Computed values

gaseous SiH(SiH3)2, name: hydridobis(silyl)silicon
functional: ωB97X-D3(BJ)
distance from central Si to ligand H: 1.488 Å
Si-Si distance (center to ligand): 2.313 Å
H-Si-Si angle (at the central atom): 113 degrees
Si-Si-Si angle (at the central atom): 117 degrees

gaseous SiH(NMe2)3⁺, doublet, cation of: tris(dimethylamino)silane (3DMAS)
functional: ωB97X-D3(BJ)
distance from central Si to ligand H: 1.475 Å
shortest Si–N bond length (central atom to ligand): 1.676 Å
center-to-ligand d_max(Si–N): 1.756 Å
narrowest H–Si–N angle: 106 °
maximum H-Si-N angle: 122 °
smallest N–Si–N bond angle: 97 °

the first transition state in the aqueous cleavage of the Si-H bond of Si(GeH3)(OH)2-H (a cluster model of SiGe) by HF2⁻, 3 further explicit waters, etchant at 1 mol/L, associative path; at this point: Si-F forms and 2 H transfers
functional: B3LYP-D4/C-PCM
Si(central)–H(leaving) bond length: 1.475 Å
absolute value of the imaginary frequency: 132 cm^-1
d(Si–F) of the forming bond: 2.231 Å
entering group–reaction centre–leaving group angle: 77 °

gaseous SiH2Me2, name: dimethylsilane
functional: ωB97X-D3(BJ)
distance from central Si to ligand H: 1.489 Å
distance from central Si to ligand C: 1.873 Å
bond angle ∠(C–Si–C): 111 °
angle C-Si-H: 110 °
bond angle ∠(H–Si–H): 107 °

the gas-phase protolysis SiHCl3 + (CH3)3CNH2 → SiCl3NHC(CH3)3 + H2
functional: ωB97X-D3(BJ)
length of the first reactant's silicon–hydrogen bond undergoing reaction: 1.47 Å
Mayer bond order of the reacting Si-H bond in the first reactant: 0.94
Si Hirshfeld charge (first reactant): 0.35 e
reacting H-N bond distance in reactant 2: 1.02 Å
MBO of the reacting H–N bond in reactant 2: 0.99

second intermediate in the aqueous cleavage of the Si-H bond of Si(OH)2F-H by OH⁻, 3 further explicit waters, etchant at 1 mol/L, associative path; at this point: with the bond broken and a new group on the center
functional: B3LYP-D4/C-PCM
Si(central)–H(leaving) bond length: 4.141 Å

second intermediate in the aqueous cleavage of the Si-H bond of SiH-H on an edge of a ten-atom cage cut from silicon and capped with H, as on a (100) face (a cluster model of silicon) by OH⁻, 3 further explicit waters, etchant at 1 mol/L, associative path; at this point: with the bond broken and a new group on the center
functional: B3LYP-D4/C-PCM
Si(central)–H(leaving) bond length: 3.399 Å
new-bond length d(Si–O): 1.658 Å
new bond–leaving group bond angle: 38 °

gaseous SiH2(NMe2)2
functional: PBE0-D3(BJ)
distance from the central Si to the ligand H atom: 1.493 Å
distance from the central Si to the ligand N atom: 1.713 Å
IAO atomic charge at the Si centre: 1.05 e
Q_Bader of the central Si: 2.95 e

first transition state in the aqueous oxidation of the Si-H bond of Si-H at a corner of a ten-atom cage cut from silicon and capped with H, as on a (111) face (a cluster model of silicon) by HO2⁻, 3 further explicit waters, etchant at 1 mol/L, multistep oxidation; at this point: Si-O forms
functional: B3LYP-D4/C-PCM
Si(central)–H(leaving) bond length: 1.496 Å
absolute value of the imaginary frequency: 90 cm^-1
d(Si–O) of the forming bond: 2.173 Å
entering group–reaction centre–leaving group angle: 81 °

the gas-phase oxidative addition Co(CO)2(NO) + SiH2Cl2 → CoH(SiHCl2)(CO)2(NO)
functional: ωB97X-D3(BJ)
remark: spin-contaminated; the bond is only partly broken in the product
d(Si–H) of the broken bond in the product: 1.70 Å
Mayer bond order of the broken Si-H bond in the product: 0.47
Co-Si distance in the product (new bond): 2.29 Å
Mayer bond index for the Co-Si bond formed in the product: 0.65
Co-H distance in the product (new bond): 1.55 Å
Mayer bond index for the Co-H bond formed in the product: 0.46

second transition state in the aqueous oxidation of the Si-H bond of Si(SiH3)(NH2)(OH)-H (a cluster model of silicon with nitrogen) by HO2⁻, 3 further explicit waters, etchant at 1 mol/L, multistep oxidation; at this point: H-O forms, Si-H breaks, O-O breaks and H transfer
functional: B3LYP-D4/C-PCM
Si(central)–H(leaving) bond length: 1.622 Å
absolute value of the imaginary frequency: 632 cm^-1

the gas-phase oxidative addition Ir(C2H4)Cp + SiH2Cl2 → IrH(SiHCl2)(C2H4)Cp
functional: ωB97X-D3(BJ)
d(Si–H) of the broken bond in the product: 2.32 Å
Mayer bond order of the broken Si-H bond in the product: 0.16
Ir-Si distance in the product (new bond): 2.28 Å
Mayer bond index for the Ir-Si bond formed in the product: 0.89
Ir-H distance in the product (new bond): 1.58 Å
Mayer bond index for the Ir-H bond formed in the product: 0.77

gaseous SiH(OH)⁻, doublet, anion of: hydrido(hydroxo)silicon
functional: ωB97X-D3(BJ)
distance from central Si to ligand H: 1.545 Å
Si-O internuclear distance: 1.754 Å
angle H-Si-O: 95 °

second transition state in the aqueous cleavage of the Si-H bond of Si(OSiH3)3-H (a cluster model of silicon's native oxide) by water, 3 further explicit waters, in pure water, associative path; at this point: Si-H breaks and H transfer
functional: B3LYP-D4/C-PCM
Si(central)–H(leaving) bond length: 1.725 Å
absolute value of the imaginary frequency: 681 cm^-1

intermediate in the aqueous cleavage of the Si-H bond of Si-H on the dimer of a nine-atom cage cut from Si(100) and capped with H (a cluster model of silicon) by HF2⁻, 3 further explicit waters, etchant at 1 mol/L, associative path; at this point: adduct
functional: B3LYP-D4/C-PCM
Si(central)–H(leaving) bond length: 1.498 Å
new-bond length d(Si–F): 1.921 Å
new bond–leaving group bond angle: 86 °

first transition state in the aqueous oxidation of the Si-H bond of Si(GeH3)2(OH)-H (a cluster model of SiGe) by H2O2, 3 further explicit waters, etchant at 1 mol/L, multistep oxidation; at this point: Si-O forms and H transfer
functional: B3LYP-D4/C-PCM
Si(central)–H(leaving) bond length: 1.534 Å
absolute value of the imaginary frequency: 224 cm^-1
d(Si–O) of the forming bond: 2.000 Å
entering group–reaction centre–leaving group angle: 174 °